DFT results

crystal, symmetry, system, functional, remark, result
the reaction AlHCl2* → AlHCl* + Cl* on Al/Ir-terminated IrAl(110), -, -, r2SCAN+rVV10//rev-vdW-DF2, the same calculation in rev-vdW-DF2 missed its lab check, TS energy vs. gas-phase reactant -3.15 eV
TaO(OH)5²⁻ (aq), -, "octahedral, S = 0", ωB97M-V/SMD//B3LYP-D4 with no outer waters, -, Wiberg bond order between Ta and the oxo ligand 1.52; minimum Ta–OH Wiberg bond order 0.44; maximum Ta–OH Wiberg bond index 0.68
freestanding rutile-type SnO2 (P42/mnm) nanosheet with (001) faces and a thickness of 16 cation layers, -, nothing adsorbed on either face, PBEsol on r2SCAN+rVV10 geometries, not checked against measurements, surface energy σ (mean of both faces) 1.98 J/m2; excess energy over the rutile-type (P42/mnm) bulk crystal 348.8 meV per cation; absolute difference in E_vac between the top and bottom surfaces 0.00 eV
the Σ55 (9-52)[11-2] symmetric tilt grain boundary in bcc Mo, -, -, r2SCAN + Landauer transport, this method missed its lab check, RA 0.995 fΩ m²; mean electron reflectivity 54.5 %; Landauer conductance divided by cross-sectional area 0.5478 ×10¹⁵ S/m²
a Si dangling bond (backed by two Si and one O) near the interface of SiO2 on Si0.75Ge0.25(001) strained to Si, -, "0.7 Å into the Si0.75Ge0.25 from interface 2, total charge -1, reaction: Si-H → H in one of that atom's back bonds", DFT (r2SCAN), "one path at one site in one model; a carrier stays in the bands, so the reacting atoms have another charge; only H's modes are counted, with one too many at the saddle; the same calculation in HSE06 missed its lab check", "ZPE(TS) − ZPE(initial state), H isotope -0.046 eV; zero-point energy contribution to the forward reaction barrier for deuterium -0.033 eV; ΔZPE of the reverse barrier with hydrogen -0.010 eV; zero-point correction to the reverse barrier with deuterium -0.007 eV; ΔZPE of reaction for H -0.036 eV; reaction-energy shift from zero-point motion for ²H -0.026 eV"
gaseous CrBr2⁻, -, anion of: chromium dibromide, ωB97M-V//ωB97X-D3(BJ), -, ground-state 2S + 1 value 6
amorphous In-Ga-Zn oxide (In:Ga:Zn = 10:1:1), -, "O atom (bonded to 4 In; 3.06 Å from the defect) at an O vacancy (charge 0; the missing O was bonded to 4 In; nearest metals In at 1.9 Å, In at 2.1 Å, In at 2.3 Å, In at 2.3 Å and In at 3.4 Å)", DFT (r2SCAN), such values missed their lab check; a learned potential made the glass, ¹⁷O quadrupolar coupling constant C_Q 2.10 MHz; quadrupolar asymmetry parameter η_Q 0.85
decomposition of adsorbed Co(PF2)(PF3)2 to adsorbed Co(PF3)2 and adsorbed PF2 on Al/Co-terminated CoAl(110), -, -, r2SCAN+rVV10//rev-vdW-DF2, "the same calculation in rev-vdW-DF2 missed its lab check; the program warned about an electronic state; the energy of spin polarization is rev-vdW-DF2's; no saddle, as the path falls straight to the products; the slab's lower magnetic state isn't used", ΔE_max of the proposed path vs. adsorbed reactant 0.58 eV
gas-phase oxidative addition RhCp + H2O → RhHCp(OH), -, -, PW6B95-D3(BJ)//ωB97X-D3(BJ), the same calculation in ωB97M-V missed its lab check on transition metals' reaction enthalpies, enthalpy of reaction at 298 K -93.1 kJ/mol
"2L WSe2 (R-type, AbA BcB → AbA CaC sliding)", -, "compressed along the stacking direction at 0.5 GPa, stacking written bottom first, anions in caps", optB86b-vdW, not checked against measurements; sensitive to the choice of valence shells, barrier to relative in-plane translation of the layers 19.16 meV per unit cell; interlayer sliding barrier per unit area 2.036 meV Å⁻²; maximum shear stress along the interlayer sliding path 540 MPa
gaseous SeO⁻, -, "doublet, anion of: selenium monoxide", ωB97X-D3(BJ), -, Se partial atomic charge (Hirshfeld) -0.50 e; O partial atomic charge (Hirshfeld) -0.50 e; spin population (Hirshfeld) of the selenium atom 0.58; spin population (Hirshfeld) of the oxygen atom 0.42
the gas-phase reaction WF6 + Si(OH)2(OSiH3)2 → W(OSi(OH)(OSiH3)2)F5 + HF, -, second reactant: a molecular model of a geminal silanol; surface modeled: silica, transition-state theory with Eckart tunneling on PBE0-D3(BJ)//ωB97X-D3(BJ), not checked against measurements, log10(k_∞/cm³ molecule⁻¹ s⁻¹) at 100 °C -23.5; log10(k_∞/cm³ molecule⁻¹ s⁻¹) at 200 °C -22.0; log10(k_∞/cm³ molecule⁻¹ s⁻¹) at 300 °C -20.9; log10(k_∞/cm³ molecule⁻¹ s⁻¹) at 400 °C -20.2
Ta, Im-3m, Ir on Ta's site, DFT (PBEsol), this method missed its lab check, "defect relaxation volume -5.1 Å3; slope of the defect formation energy versus biaxial strain in the (110) plane (tensile positive) 63 meV/%; ∂E_form/∂ε for [100] uniaxial loading with free lateral relaxation, tensile strain positive 17 meV/%"
the reaction Rh(C2H4)2(Cp)* → Rh(cyclo[CCHCHCHCH])(C2H4)2* + H* on Rh(111) precovered with 10.2 O per nm², -, 1.57 nm² cell, r2SCAN+rVV10//rev-vdW-DF2, "the same calculation in rev-vdW-DF2 missed its lab check on clean surfaces' barriers; includes a transfer of charge that depends on the cell, and is probably overstated; the slab's lower magnetic state isn't used", barrier height from the adsorbed reactant to the transition state 0.43 eV
Al in place of Zn at the 180° domain wall on (10-10) in wurtzite ZnO, -, "the zigzag inversion boundary IDB*, charge +1, one defect per 101 Å² of wall", PBEsol on r2SCAN+rVV10 geometries, "not checked against measurements; uncorrected for its images' field, which can attract the wall", defect–domain-wall binding energy (positive = attractive) 0.114 eV; magnitude of the energy change of the defect from one domain to the other 0.001 eV
isolated neutral Li–Cl diatomic system, -, "energies in the center-of-mass system, collision at zero impact parameter, lowest state found", scalar-relativistic LDA, not checked against measurements, r_min at 1 eV 1.320 Å; r_min at 3 eV 1.260 Å; r_min at 10 eV 1.115 Å; r_min at 30 eV 0.881 Å; r_min at 100 eV 0.591 Å; r_min at 300 eV 0.4021 Å
gaseous Hf(SiH3)4, -, name: tetrakis(silyl)hafnium, ωB97M-V//ωB97X-D3(BJ), -, energy change of the cation on relaxation from the neutral geometry (with rearrangement) -2.28 eV; anion relaxation energy (E_relaxed − E_neutral geometry) -0.26 eV
gas-phase dissociation VEtCl3⁺ → VEtCl2 + Cl⁺, -, -, ωB97M-V//ωB97X-D3(BJ), not checked against measurements, energy change on dissociation at 0 K 7.43 eV
substitutional Ag at the Al site of the Σ5 (310)[001] symmetric tilt grain boundary in CsCl-type RuAl, -, "on an Al site at a distance of 2.6 Å from the grain boundary plane, 1 solute atom per 0.84 nm² of boundary", DFT (r2SCAN), not checked against measurements, energy of the segregated solute minus that of the solute on a substitutional site in bulk RuAl -0.09 eV
clean TiN(100) surface, -, "Si atom (bonded to N and 3 C) of intact adsorbed SiMe3(NMe2), surface coverage 0.86 nm⁻²", RPBE ΔSCF on r2SCAN+rVV10 geometries, not checked against measurements; the hole is probably overscreened in this small cell, "core-level Si 2p3/2 binding-energy shift (relative to Si bonded to N and 3 C in gaseous SiMe3(NMe2), after adding the adsorbate-free surface's work function) -0.75 eV"
F-covered Si(001)-2×1, -, "reaction H2(g) + F* → H* + HF(g) (exchange with a surface group; the two bonds swap partners) at a surface Si atom, 2.36 nm² cell", r2SCAN+rVV10, -, "TS distance between the H and Si atoms that become bonded 1.69 Å; TS distance between the H and F atoms that become bonded 1.25 Å; R(H-H) in the transition-state geometry, bond broken 0.96 Å; TS bond length of the Si–F bond that is cleaved 1.99 Å; lower bound on ν_imag at the transition state 1060 cm^-1"
AsH3 on unpassivated NiAl(110), -, "coverage 1.08 per nm², reacted: split into AsH (on Al and Ni) and 2 × H (on Ni), 2 As-H bonds opened", r2SCAN+rVV10, this method missed its lab check; other products may be lower, E_ads for reactive adsorption from the gas phase (negative if exothermic) -2.19 eV
gas-phase reaction SeI2 + NH3 → SeI(NH2) + HI, -, -, CCSD(T)//PBE0-D3(BJ), not checked against measurements, reaction enthalpy at 298 K 66.0 kJ/mol
gaseous SnH2(vinyl), -, name: dihydrido(vinyl)tin, ωB97M-V without VV10//ωB97X-D3(BJ), -, permanent electric dipole moment 0.68 D
α-In2Se3-type monolayer of In2Se3 in its polar form, -, "the polar form is taken with its fourfold metal below and sixfold above, in an applied vertical field D/ε0, positive upward, atoms held fixed", r2SCAN+rVV10, not checked against measurements, "α_⊥/(ε_0A) (electronic polarizability normalized by area A, slope of potential step vs. field) 8.38 Å"
low-density non-crystalline SiO2, -, "one Ar atom, bottleneck of one cell, ring = 9 Si + 9 O, d(bottleneck center–nearest atom) = 2.78 Å in the unperturbed host, guest–host d_min = 2.93 Å for Ar···O", r2SCAN+rVV10, the glass is a bond-switching model, jump length across the barrier 4.8 Å; largest shift in position of a glass atom from before to after the hop 0.1 Å; saddle-point energy of that single hop relative to its higher-energy endpoint (lower-precision settings) 0.17 eV; E_m of that single hop from its lower-energy site (coarser settings) 0.18 eV
amorphous ZrSiO4, -, "reaction Si-O + H2O → Si-OH + H-O of one molecule with one Si-O bond, at one 1.62 Å bond picked for a low product, with the attacked Si bonded to 4 O, and the leaving O to 1 Si and 2 Zr at angles of 90° and 171° to the bond", r2SCAN+rVV10, not checked against measurements; a learned potential made the glass; other bonds change too; the search is unsure in glasses with a metal, energy of the pre-reaction complex relative to the gas-phase molecule and the bare glass -0.77 eV
ferroelectric orthorhombic hafnium oxide, -, "Hf monovacancy, net spin moment: 0 μB for charge 0, 1 μB for charge -1", DFT (r2SCAN), "the same atoms are lower as another defect; a lower electronic state was found; the carrier changes its orbital on the way; one vibration describes it poorly; such barriers missed their lab check, and real ones can be far lower", "classical hole trapping barrier from configuration-coordinate potential energy curves, defect charge -1 before capture 0.39 eV"
gaseous BMe(OEt)⁻, -, "singlet, anion of: ethoxo(methyl)boron", ωB97X-D3(BJ), -, center-to-ligand B-C separation 1.616 Å; d(B–O) 1.403 Å; C–B–O angle 107 deg
bare W(110) slab, -, "MoOF4 adsorbed on a full inhibitor layer of acetylacetone (enol) (bound by Hacac → C5H7O2* + ½ H2; 2.7 per nm²), supercell area of 1.48 nm²", r2SCAN+rVV10, "the adsorbed precursor is ionized, so this holds only at about one per cell", shortest distance from the molecule's Mo to an inhibitor's H 2.81 Å; height of the precursor Mo atom above the topmost heavy atom of the undisturbed layer 2.3 Å; sum of the Bader net atomic charges over the adsorbed molecule -0.65 e
the product complex of the gas-phase ligand exchange NbF5 + SiH(CH3)3 → NbHF4 + SiF(CH3)3, -, singlet, ωB97M-V//ωB97X-D3(BJ), not checked against measurements, enthalpy relative to the separated reactants at 298 K -37.4 kJ/mol
amorphous In-Ga-O with In:Ga = 1:1, -, "O atom (neighbours Ga at 1.88 Å (which has 4 O), In at 2.03 Å (4 O), In at 2.19 Å (5 O); 2.25 Å from the defect) at an O vacancy (charge +1; the missing O was bonded to 3 In and 1 Ga; nearest metals In at 1.9 Å, In at 2.1 Å, Ga at 2.4 Å, In at 2.6 Å and In at 3.8 Å)", DFT (r2SCAN), a learned potential made the glass; this form is never the stable one in HSE06, site-projected s spin magnetisation (PAW sphere) 0.006 electrons; p-projected spin density integrated over the atomic PAW sphere 0.047 electrons